First-principles data

The (201) surface of Ba2Nb5O9 (P4/mmm) was studied in r²SCAN, where its surface energy equals 1.54 J/m².
the Os4TlSb12 (310) surface (No. 204) was studied in r²SCAN, where its surface energy equals 0.87 J/m².
Within r2SCAN+rVV10, the (001) surface of BaW4N5 (P4/mmm) is found to have a surface energy of 1.37 J/m².
the ordered RbCdBr0.5Cl2.5 (001) surface (No. 26) was studied in r2SCAN+rVV10, where its surface energy equals 0.32 J/m².
Within r²SCAN, the (01-2) surface of Co16Si7BP8 (P1) (no spin) is found to have a surface energy of 2.13 J/m².
Within r²SCAN, the (11-21) surface of Cu2Ga (P-62m) is found to have a surface energy of 1.07 J/m².
The (001) surface of CuHg2Cd8MoTe8Se4 (Cm) was studied in r2SCAN+rVV10 (remark: may be polar), where its surface energy equals 0.44 J/m².
Within r2SCAN+rVV10, the (301) surface of Rb2TeCl4 (I4/mmm) is found to have a surface energy of 0.22 J/m².
Within r²SCAN, the (111) surface of Co21Ga2B6 (Fm-3m) is found to have a surface energy of 2.21 J/m².
Within r²SCAN, the (10-11) surface of BaPtAs (P-6m2) is found to have a surface energy of 0.64 J/m².
Within r²SCAN, the Be5Sb2Te4 (101) surface (No. 141) is found to have a surface energy of 0.51 J/m².
Within r²SCAN, the Li2RuAl (111) surface (No. 216) is found to have a surface energy of 1.12 J/m².